DFT results

SnZn7CuGe7N15 [P1], no spin / DFT-r2SCAN / ΔHf: -0.21 eV/atom
AlBiO3 [R-3] / G0W0@r2SCAN / quasi-particle gap from single-shot GW: 4.84 eV
Al5Be2Si2As9 [C2221] / DFT-HSE06 / average volume per atom: 21.1 Å³/atom
Hf10Ge4Si8SbTe [Pmm2] / DFT-r2SCAN / Wulff-shape surface energy Σγ_hkl A_hkl/ΣA_hkl: 0.65 J m-2 / fractional area of the dominant set of symmetry-equivalent faces on the Wulff polyhedron: 71 % / flatness of the equilibrium crystal habit: 4.74 / elongation of the equilibrium crystal shape: 1 / sphericity of the Wulff shape: 0.63 / formation energy E_f of 5 nm NPs: -0.563 eV/atom
SnNi15Hf4 [P4/mmm] / DFT-r2SCAN / G: 100 GPa / elastic modulus (E): 255 GPa
BeAl2SiO6 [Cmcm] / TASK / computed TASK lowest direct band gap minus fundamental band gap: 0.11 eV
corundum-type vanadium(III) oxide(0001) [R-3c] / r2SCAN+rVV10 / surface energy γ: 1.83 J m-2
Bi2GaZrVO9 [Cm] / r2SCAN+rVV10 / total magnetic moment per atom: 0.00 μB/atom
magnesium selenide [Cmcm] / DFT-r2SCAN / ρ: 3.98 g cm⁻³ / energy above the convex hull of competing phases: 52 meV/atom / cohesive energy (E_coh): 3.54 eV/atom; vs experiment: MgSe (phase not stated): cohesive energy = 662 kJ/mol, or 3.43 eV per atom (heats of formation); MgSe (rock salt, Fm-3m): density = 4.2 g/cm³
Ga4Li3SbTe6 [R3] / the study of doping limits (r2SCAN, against HSE06's band edges) / EF − EV at the p-type doping limit: 0.50 eV / n-type Fermi-level limit below EC: 0.44 eV / lower of the n-type and p-type doping limits: 0.44 eV
CaLa7Si8Te24 [R3] / r2SCAN+rVV10 / total magnetic moment per atom: 0.00 μB/atom
CaAl2S4 [P-3m1] / DFT-r2SCAN / total magnetic moment per atom: 0.00 μB/atom
LiCu3ZnSi2S7 [Cc] / an optimally tuned hybrid (PBE-based) / tuned amount of Fock exchange in the short range: 26.9 % / spatial spread of the Wannier orbital on which the hybrid functional is tuned: 0.65 Å²
Ru2TiAl [P4/mmm] / DFT-r2SCAN / ρ: 8.33 g cm⁻³ / energy above the convex hull of competing phases: -1 meV/atom / cohesive energy (E_coh): 6.04 eV/atom / density of states at the Fermi energy: 0.58 per eV per atom
SrSiN2 [P21/c], Na incorporated on the Sr sublattice (Na_Sr) / r2SCAN, against HSE06's band edges / acceptor level above the VBM: 0.46 eV / depth of the deepest CTL from the closest band edge: 0.46 eV
Ni4SmSb2 [I4/mcm] / DFT-r2SCAN (remark: 4f moments left out) / total magnetic moment per atom: 0.00 μB/atom